Computed values

amorphous Sb49Te51 was studied in r²SCAN+rVV10 (remark: a learned potential made the glass), where its specific heat capacity in the harmonic approximation at 500 K equals 0.198 J/g·K and its specific heat capacity in the harmonic approximation at 600 K equals 0.199 J/g·K.

Within r2SCAN, a-Co₀.₇₇B₀.₂₃ (remark: a learned potential made the glass) is found to have a specific heat capacity in the harmonic approximation at 100 K of 0.220 J/g·K, a specific heat capacity in the harmonic approximation at 150 K of 0.319 J/g·K, a specific heat capacity in the harmonic approximation at 200 K of 0.379 J/g·K, a specific heat capacity in the harmonic approximation at 250 K of 0.418 J/g·K, a specific heat capacity in the harmonic approximation at room temperature of 0.444 J/g·K and a specific heat capacity in the harmonic approximation at 400 K of 0.474 J/g·K.

non-crystalline S₀.₅Se₀.₃₅Ge₀.₁₅ was studied in r²SCAN+rVV10 (remark: a learned potential made the glass), where its specific heat capacity in the harmonic approximation at 500 K equals 0.440 J/g·K and its specific heat capacity in the harmonic approximation at 600 K equals 0.445 J/g·K.

non-crystalline lanthanum zirconium oxynitride (Zr/(La+Zr) = 0.5, N/(N+O) = 0.25) was studied in r²SCAN+rVV10 (remark: a learned potential made the glass), where its specific heat capacity in the harmonic approximation at 100 K equals 0.171 J/g·K, its specific heat capacity in the harmonic approximation at 150 K equals 0.249 J/g·K, its specific heat capacity in the harmonic approximation at 200 K equals 0.305 J/g·K, its specific heat capacity in the harmonic approximation at 250 K equals 0.343 J/g·K, its specific heat capacity in the harmonic approximation at room temperature equals 0.370 J/g·K and its specific heat capacity in the harmonic approximation at 400 K equals 0.403 J/g·K.

amorphous Hf50Lu38Al12 oxynitride with 50% N was studied in r²SCAN+rVV10 (remark: a learned potential made the glass), where its specific heat capacity in the harmonic approximation at 500 K equals 0.297 J/g·K and its specific heat capacity in the harmonic approximation at 600 K equals 0.307 J/g·K.

non-crystalline As₀.₅Se₀.₃₆Sb₀.₁₄ was studied in r²SCAN+rVV10 (remark: a learned potential made the glass), where its specific heat capacity in the harmonic approximation at 500 K equals 0.296 J/g·K and its specific heat capacity in the harmonic approximation at 600 K equals 0.297 J/g·K.

Within r²SCAN+rVV10, non-crystalline Pb₀.₄₆Ga₀.₄Te₀.₁₄O₁.₃₄ (remark: a learned potential made the glass) is found to have a specific heat capacity in the harmonic approximation at 100 K of 0.158 J/g·K, a specific heat capacity in the harmonic approximation at 150 K of 0.207 J/g·K, a specific heat capacity in the harmonic approximation at 200 K of 0.243 J/g·K, a specific heat capacity in the harmonic approximation at 250 K of 0.270 J/g·K, a specific heat capacity in the harmonic approximation at room temperature of 0.290 J/g·K and a specific heat capacity in the harmonic approximation at 400 K of 0.314 J/g·K.

Within r²SCAN+rVV10, non-crystalline Te-As (20 at.% As, balance Te) (remark: a learned potential made the glass) is found to have a specific heat capacity in the harmonic approximation at 500 K of 0.211 J/g·K and a specific heat capacity in the harmonic approximation at 600 K of 0.212 J/g·K.

non-crystalline S-Ge (33.3 at.% Ge, balance S) was studied in r²SCAN+rVV10 (remark: a learned potential made the glass), where its specific heat capacity in the harmonic approximation at 500 K equals 0.521 J/g·K and its specific heat capacity in the harmonic approximation at 600 K equals 0.529 J/g·K.

non-crystalline Te₀.₄₉Si₀.₃₃Se₀.₁₈ was studied in r²SCAN+rVV10 (remark: a learned potential made the glass), where its specific heat capacity in the harmonic approximation at 100 K equals 0.183 J/g·K, its specific heat capacity in the harmonic approximation at 150 K equals 0.219 J/g·K, its specific heat capacity in the harmonic approximation at 200 K equals 0.242 J/g·K, its specific heat capacity in the harmonic approximation at 250 K equals 0.256 J/g·K, its specific heat capacity in the harmonic approximation at room temperature equals 0.265 J/g·K and its specific heat capacity in the harmonic approximation at 400 K equals 0.275 J/g·K.

non-crystalline silicon-nitrogen-hydrogen (40 at.% Si, 55 at.% N and 5 at.% H, 2.577 g/cm3) was studied in r²SCAN+rVV10 (remark: a learned potential made the glass; the glass is under strong stress), where its specific heat capacity in the harmonic approximation at 500 K equals 1.01 J/g·K and its specific heat capacity in the harmonic approximation at 600 K equals 1.08 J/g·K.

Within r²SCAN+rVV10, amorphous Hf74Al19Si7 oxide (remark: a learned potential made the glass) is found to have a specific heat capacity in the harmonic approximation at 500 K of 0.373 J/g·K and a specific heat capacity in the harmonic approximation at 600 K of 0.388 J/g·K.

Within r²SCAN+rVV10, non-crystalline Te₀.₄Ge₀.₃₄Se₀.₂₆ (remark: a learned potential made the glass) is found to have a specific heat capacity in the harmonic approximation at 100 K of 0.192 J/g·K, a specific heat capacity in the harmonic approximation at 150 K of 0.222 J/g·K, a specific heat capacity in the harmonic approximation at 200 K of 0.237 J/g·K, a specific heat capacity in the harmonic approximation at 250 K of 0.244 J/g·K, a specific heat capacity in the harmonic approximation at room temperature of 0.248 J/g·K and a specific heat capacity in the harmonic approximation at 400 K of 0.253 J/g·K.

non-crystalline boron-carbon-hydrogen (10 at.% B, 45 at.% C and 45 at.% H, 2.194 g/cm3) was studied in r²SCAN+rVV10 (remark: a learned potential made the glass; the glass is under strong stress), where its specific heat capacity in the harmonic approximation at 100 K equals 0.156 J/g·K, its specific heat capacity in the harmonic approximation at 150 K equals 0.337 J/g·K, its specific heat capacity in the harmonic approximation at 200 K equals 0.541 J/g·K, its specific heat capacity in the harmonic approximation at 250 K equals 0.758 J/g·K, its specific heat capacity in the harmonic approximation at room temperature equals 0.980 J/g·K and its specific heat capacity in the harmonic approximation at 400 K equals 1.40 J/g·K.

non-crystalline hafnium aluminum oxynitride (Al/(Hf+Al) = 0.46, N/(N+O) = 0.44) was studied in r²SCAN+rVV10 (remark: a learned potential made the glass), where its specific heat capacity in the harmonic approximation at 100 K equals 0.124 J/g·K, its specific heat capacity in the harmonic approximation at 150 K equals 0.191 J/g·K, its specific heat capacity in the harmonic approximation at 200 K equals 0.249 J/g·K, its specific heat capacity in the harmonic approximation at 250 K equals 0.294 J/g·K, its specific heat capacity in the harmonic approximation at room temperature equals 0.329 J/g·K and its specific heat capacity in the harmonic approximation at 400 K equals 0.376 J/g·K.

a-Co₀.₆₅Fe₀.₂₃B₀.₀₆Zr₀.₀₆ was studied in r2SCAN (remark: a learned potential made the glass), where its specific heat capacity in the harmonic approximation at 100 K equals 0.232 J/g·K, its specific heat capacity in the harmonic approximation at 150 K equals 0.313 J/g·K, its specific heat capacity in the harmonic approximation at 200 K equals 0.355 J/g·K, its specific heat capacity in the harmonic approximation at 250 K equals 0.380 J/g·K, its specific heat capacity in the harmonic approximation at room temperature equals 0.395 J/g·K and its specific heat capacity in the harmonic approximation at 400 K equals 0.411 J/g·K.

amorphous Al78Mg22 oxide was studied in r²SCAN+rVV10 (remark: a learned potential made the glass), where its specific heat capacity in the harmonic approximation at 100 K equals 0.239 J/g·K, its specific heat capacity in the harmonic approximation at 150 K equals 0.418 J/g·K, its specific heat capacity in the harmonic approximation at 200 K equals 0.576 J/g·K, its specific heat capacity in the harmonic approximation at 250 K equals 0.704 J/g·K, its specific heat capacity in the harmonic approximation at room temperature equals 0.806 J/g·K and its specific heat capacity in the harmonic approximation at 400 K equals 0.945 J/g·K.

Within r²SCAN+rVV10, non-crystalline hafnium zirconium aluminum oxynitride (Zr/(Hf+Zr+Al) = 0.36, Al/(Hf+Zr+Al) = 0.18, N/(N+O) = 0.13) (remark: a learned potential made the glass) is found to have a specific heat capacity in the harmonic approximation at 500 K of 0.416 J/g·K and a specific heat capacity in the harmonic approximation at 600 K of 0.431 J/g·K.

Within r²SCAN+rVV10, non-crystalline boron-carbon-hydrogen (11 at.% B, 40 at.% C and 49 at.% H, 1.324 g/cm3) (remark: a learned potential made the glass) is found to have a specific heat capacity in the harmonic approximation at 100 K of 0.413 J/g·K, a specific heat capacity in the harmonic approximation at 150 K of 0.637 J/g·K, a specific heat capacity in the harmonic approximation at 200 K of 0.853 J/g·K, a specific heat capacity in the harmonic approximation at 250 K of 1.07 J/g·K, a specific heat capacity in the harmonic approximation at room temperature of 1.29 J/g·K and a specific heat capacity in the harmonic approximation at 400 K of 1.69 J/g·K.

a-Ni₀.₈₂P₀.₁₈ was studied in r2SCAN (remark: a learned potential made the glass), where its specific heat capacity in the harmonic approximation at 500 K equals 0.447 J/g·K and its specific heat capacity in the harmonic approximation at 600 K equals 0.452 J/g·K.

Within r²SCAN+rVV10, non-crystalline Al₀.₇₉Ti₀.₂₁O₁.₆ (remark: a learned potential made the glass) is found to have a specific heat capacity in the harmonic approximation at 500 K of 0.958 J/g·K and a specific heat capacity in the harmonic approximation at 600 K of 1.01 J/g·K.

Within r2SCAN, a-Ta₀.₇₆Co₀.₁₃W₀.₁₁ (remark: a learned potential made the glass) is found to have a specific heat capacity in the harmonic approximation at 100 K of 0.111 J/g·K, a specific heat capacity in the harmonic approximation at 150 K of 0.131 J/g·K, a specific heat capacity in the harmonic approximation at 200 K of 0.139 J/g·K, a specific heat capacity in the harmonic approximation at 250 K of 0.143 J/g·K, a specific heat capacity in the harmonic approximation at room temperature of 0.145 J/g·K and a specific heat capacity in the harmonic approximation at 400 K of 0.148 J/g·K.

amorphous Mn60B31P9 was studied in r2SCAN (remark: a learned potential made the glass), where its specific heat capacity in the harmonic approximation at 500 K equals 0.587 J/g·K and its specific heat capacity in the harmonic approximation at 600 K equals 0.601 J/g·K.

non-crystalline silicon yttrium aluminum oxynitride (Y/(Si+Y+Al) = 0.24, Al/(Si+Y+Al) = 0.06, N/(N+O) = 0.5) was studied in r²SCAN+rVV10 (remark: a learned potential made the glass), where its specific heat capacity in the harmonic approximation at 500 K equals 0.769 J/g·K and its specific heat capacity in the harmonic approximation at 600 K equals 0.816 J/g·K.

Within r²SCAN+rVV10, non-crystalline Zr₀.₃₆Si₀.₃₅Hf₀.₂₃Ti₀.₀₆O₂ (remark: a learned potential made the glass) is found to have a specific heat capacity in the harmonic approximation at 500 K of 0.538 J/g·K and a specific heat capacity in the harmonic approximation at 600 K of 0.562 J/g·K.

Within r2SCAN, a-Fe₀.₆₄Co₀.₁₈B₀.₁P₀.₀₈ (remark: a learned potential made the glass) is found to have a specific heat capacity in the harmonic approximation at 100 K of 0.239 J/g·K, a specific heat capacity in the harmonic approximation at 150 K of 0.336 J/g·K, a specific heat capacity in the harmonic approximation at 200 K of 0.390 J/g·K, a specific heat capacity in the harmonic approximation at 250 K of 0.423 J/g·K, a specific heat capacity in the harmonic approximation at room temperature of 0.443 J/g·K and a specific heat capacity in the harmonic approximation at 400 K of 0.466 J/g·K.

Within r²SCAN+rVV10, non-crystalline Te₀.₅S₀.₃₅P₀.₁As₀.₀₅ (remark: a learned potential made the glass) is found to have a specific heat capacity in the harmonic approximation at 100 K of 0.205 J/g·K, a specific heat capacity in the harmonic approximation at 150 K of 0.240 J/g·K, a specific heat capacity in the harmonic approximation at 200 K of 0.260 J/g·K, a specific heat capacity in the harmonic approximation at 250 K of 0.273 J/g·K, a specific heat capacity in the harmonic approximation at room temperature of 0.281 J/g·K and a specific heat capacity in the harmonic approximation at 400 K of 0.290 J/g·K.

amorphous Hf40Si37Al23 oxide was studied in r²SCAN+rVV10 (remark: a learned potential made the glass), where its specific heat capacity in the harmonic approximation at 100 K equals 0.154 J/g·K, its specific heat capacity in the harmonic approximation at 150 K equals 0.238 J/g·K, its specific heat capacity in the harmonic approximation at 200 K equals 0.308 J/g·K, its specific heat capacity in the harmonic approximation at 250 K equals 0.364 J/g·K, its specific heat capacity in the harmonic approximation at room temperature equals 0.408 J/g·K and its specific heat capacity in the harmonic approximation at 400 K equals 0.470 J/g·K.

Within r²SCAN+rVV10, non-crystalline hafnium scandium aluminum oxynitride (Sc/(Hf+Sc+Al) = 0.25, Al/(Hf+Sc+Al) = 0.2, N/(N+O) = 0.5) (remark: a learned potential made the glass) is found to have a specific heat capacity in the harmonic approximation at 100 K of 0.129 J/g·K, a specific heat capacity in the harmonic approximation at 150 K of 0.197 J/g·K, a specific heat capacity in the harmonic approximation at 200 K of 0.252 J/g·K, a specific heat capacity in the harmonic approximation at 250 K of 0.294 J/g·K, a specific heat capacity in the harmonic approximation at room temperature of 0.326 J/g·K and a specific heat capacity in the harmonic approximation at 400 K of 0.367 J/g·K.

non-crystalline Zn₀.₄₂Ge₀.₃W₀.₂In₀.₀₈O₁.₇₄ was studied in r²SCAN+rVV10 (remark: a learned potential made the glass), where its specific heat capacity in the harmonic approximation at 500 K equals 0.488 J/g·K and its specific heat capacity in the harmonic approximation at 600 K equals 0.506 J/g·K.

non-crystalline Te₀.₈₈Si₀.₁₂ was studied in r²SCAN+rVV10 (remark: a learned potential made the glass), where its specific heat capacity in the harmonic approximation at 500 K equals 0.212 J/g·K and its specific heat capacity in the harmonic approximation at 600 K equals 0.213 J/g·K.

Within r²SCAN+rVV10, non-crystalline Al₀.₆₂Hf₀.₃₈O₁.₆₉ (remark: a learned potential made the glass) is found to have a specific heat capacity in the harmonic approximation at 100 K of 0.141 J/g·K, a specific heat capacity in the harmonic approximation at 150 K of 0.230 J/g·K, a specific heat capacity in the harmonic approximation at 200 K of 0.306 J/g·K, a specific heat capacity in the harmonic approximation at 250 K of 0.368 J/g·K, a specific heat capacity in the harmonic approximation at room temperature of 0.415 J/g·K and a specific heat capacity in the harmonic approximation at 400 K of 0.478 J/g·K.